Y3Se2 (space group R-3m); r²SCAN; density of states N(E) averaged over approximately EF ± 0.2 eV 0.837 states/eV per atom
Mo2TaB2 (space group P4/mbm), +0.8% biaxial strain in the (001) plane; HSE06; density of states N(E) averaged over approximately EF ± 0.2 eV 0.383 states/eV per atom; strain energy per atom 2.939 meV atom⁻¹; average in-plane stress (tensile positive) 5.059 GPa
RuPu (space group Pm-3m), +2.4% uniaxial strain along [110]; HSE06 (remark: doubtful); density of states N(E) averaged over approximately EF ± 0.2 eV 0.597 states/eV per atom; spin polarization P close to the Fermi level 50.01 %; maximum spin magnetic moment on a single atom 5.096 μB
Sn2Cd3RhLa3 (space group P-62m); PBEsol+SOC; density of states N(E) averaged over approximately EF ± 0.2 eV 0.491 states/eV per atom
W3Ti2 (space group R-3m); HSE06; density of states N(E) averaged over approximately EF ± 0.2 eV 0.806 states/eV per atom
Ba2CuPd3Zn4 (space group C222), -1% uniaxial strain along [100]; PBEsol; density of states N(E) averaged over approximately EF ± 0.2 eV 0.470 states/eV per atom; strain energy per atom 0.232 meV atom⁻¹; axial stress under uniaxial loading (tensile positive) -0.153 GPa
InHf2Te4 (space group P2/m), +3% uniaxial strain along [010]; r²SCAN; density of states N(E) averaged over approximately EF ± 0.2 eV 0.414 states/eV per atom; strain energy per atom 5.765 meV atom⁻¹; axial stress under uniaxial loading (tensile positive) 1.732 GPa
Hg2Pb2STe3 (space group C2/m); SOGGA; density of states N(E) averaged over approximately EF ± 0.2 eV 0.327 states/eV per atom
HgSnPbSe3 (space group Imm2); r²SCAN; density of states N(E) averaged over approximately EF ± 0.2 eV 0.188 states/eV per atom
Nb2WS6 (space group P-6m2), at 1.5 GPa; r2SCAN+D3(BJ); density of states N(E) averaged over approximately EF ± 0.2 eV 0.561 states/eV per atom
Fe2Ti5Ta (space group P-4m2); r²SCAN; density of states N(E) averaged over approximately EF ± 0.2 eV 1.278 states/eV per atom
SrPt2SnGe (space group P4/nmm); HLE17; density of states N(E) averaged over approximately EF ± 0.2 eV 0.462 states/eV per atom
Ag2Nb5 (space group I4/mmm); MGGAC; density of states N(E) averaged over approximately EF ± 0.2 eV 0.831 states/eV per atom
Ti4NbCo5 (space group P4/mmm), at 12 GPa; rMS-RPBEl (remark: doubtful); density of states N(E) averaged over approximately EF ± 0.2 eV 0.706 states/eV per atom; maximum spin magnetic moment on a single atom 1.055 μB
Ga3Pd2Mg2 (space group C2/m), on the lattice of Mg2Ni2Ga3; PBEsol; density of states N(E) averaged over approximately EF ± 0.2 eV 0.313 states/eV per atom
Mo6SnGe (space group P4/mmm); PBEsol; density of states N(E) averaged over approximately EF ± 0.2 eV 0.956 states/eV per atom
TiRu3 (space group Imm2), on the lattice of CrRu3; LDA; density of states N(E) averaged over approximately EF ± 0.2 eV 0.903 states/eV per atom; average Fermi velocity 3.992 10⁵ m/s
In5Ni4Fe (space group P4/mmm); r²SCAN; density of states N(E) averaged over approximately EF ± 0.2 eV 0.478 states/eV per atom; spin polarization P close to the Fermi level -22.01 %; maximum spin magnetic moment on a single atom 2.519 μB
Ru2LaSiP (space group I4mm); PBEsol+SOC; density of states N(E) averaged over approximately EF ± 0.2 eV 0.441 states/eV per atom
Ag3Nb5 (space group Cmm2); rMS-RPBEl; density of states N(E) averaged over approximately EF ± 0.2 eV 0.814 states/eV per atom
Au5Fe3 (space group Cmmm); r²SCAN; density of states N(E) averaged over approximately EF ± 0.2 eV 0.691 states/eV per atom; spin polarization P close to the Fermi level -61.22 %
ZrLa (space group Pm-3m); AM05 (remark: doubtful); density of states N(E) averaged over approximately EF ± 0.2 eV 1.434 states/eV per atom; average Fermi velocity 3.185 10⁵ m/s
Hf3Si (space group Cmcm); BEEF-vdW; density of states N(E) averaged over approximately EF ± 0.2 eV 0.607 states/eV per atom
Co3Ni3RuTi (space group Amm2), on the lattice of TiRuNi3Al3; PBEsol; density of states N(E) averaged over approximately EF ± 0.2 eV 1.426 states/eV per atom; spin polarization P close to the Fermi level -65.40 %; maximum spin magnetic moment on a single atom 1.662 μB
GaAg2Cd6 (space group P-3m1); r²SCAN; density of states N(E) averaged over approximately EF ± 0.2 eV 0.281 states/eV per atom
Cu3Mo (space group Fm-3m), on the lattice of TiCu3; PBEsol; density of states N(E) averaged over approximately EF ± 0.2 eV 0.776 states/eV per atom; average Fermi velocity 2.541 10⁵ m/s
PtCo4Mn3 (space group P-4m2), +1.5% shear strain between [100] and [001]; PBEsol (remark: doubtful); density of states N(E) averaged over approximately EF ± 0.2 eV 1.067 states/eV per atom; spin polarization P close to the Fermi level -42.03 %; strain energy per atom 1.377 meV atom⁻¹; shear stress σs 2.599 GPa
ZnRhSr2 (space group P2_1/m); TM; density of states N(E) averaged over approximately EF ± 0.2 eV 0.477 states/eV per atom
YGaSnSi (space group P4/mmm), +2% biaxial strain in the (110) plane; PBEsol; density of states N(E) averaged over approximately EF ± 0.2 eV 0.416 states/eV per atom; strain energy per atom 6.882 meV atom⁻¹; average in-plane stress (tensile positive) 2.722 GPa
Bi4In2CuAu (space group P3m1), -1% biaxial strain in the (0001) plane; N12; density of states N(E) averaged over approximately EF ± 0.2 eV 0.482 states/eV per atom
Pt5W (space group P4/mmm), at 16 GPa; OFR2; density of states N(E) averaged over approximately EF ± 0.2 eV 1.101 states/eV per atom
In2Ti6N (space group P-3m1), at 1.5 GPa; vdW-DF-C09; density of states N(E) averaged over approximately EF ± 0.2 eV 1.203 states/eV per atom